First-principles data

KNa₂H₂F (space group Amm2) by DFT (r2SCAN) => density 1.837 g/cm³, mean distance to the nearest neighbour 2.350 Å, lattice constant a 5.069 Å, lattice constant b 5.108 Å, lattice constant c 14.82 Å, mean distance from K to its 6 nearest neighbours 2.586 Å
BSi₂As (space group I4̄2d) by MACE-MPA-0 (machine-learned potential) => lowest optical phonon at the zone centre (negative if imaginary) 94.93 cm⁻¹
Au2SnSb (space group R3m) by DFT-PBEsol => formation energy -0.1 eV per atom
GeCu₂O₄ (space group C2/c) by hybrid DFT (HSE06) => lowest optical phonon at the zone centre (negative if imaginary) 117.0 cm⁻¹
Zr₂VTa (space group R3̄m) by hybrid DFT (HSE06) (remark: not the ground state) => density of states within about 0.4 eV of the Fermi level 0.649 states/eV per atom, spin polarisation near the Fermi level -50.06 %, largest spin moment on one atom 2.654 μB
PtNiTe₄ (space group P2/m) by vdW-DF-cx => density of states within about 0.2 eV of the Fermi level 0.501 states/eV per atom
MoVN (space group P3m1) by DFT (r2SCAN) => resistivity at 300 K 25 μΩ cm
AgGaSnSe₄ (space group I4̄) by DFT (r2SCAN) => static dielectric constant 10
NbVAl (space group Imma) by rev-vdW-DF2 => density of states within about 0.4 eV of the Fermi level 0.903 states/eV per atom
TaNbN (space group P4/nmm) by DFT-PBEsol (remark: without LO-TO splitting) => highest zone-center phonon frequency 592 cm⁻¹
Fe₆AlGaSi₄ (space group I4/mmm) by mBEEF => volume 10 Å³ per atom
HfTiZr2S6Se2 (space group Cm) by optB88-vdW => hole mass (harmonic mean over directions) 0.285 m_e
In₂Al₅P₃As₄ (space group R3m), under uniaxial strain of -4.5% in the [0001] direction, other dimensions fixed by DFT (r2SCAN) (remark: without LO-TO splitting) => highest zone-center phonon frequency 484 cm⁻¹
ZrRuNiGa (space group F4̄3m) by DFT-PBEsol => calculated band gap 0.0 eV
Ru2Ge (space group Immm) by PET-MAD-S 1.6 (machine-learned potential) => elastic Debye temperature 371.4 K
YAgAs (space group P6₃/mmc), in the unit cell of YPdAs by hybrid DFT (HSE06) => calculated band gap 0.0 eV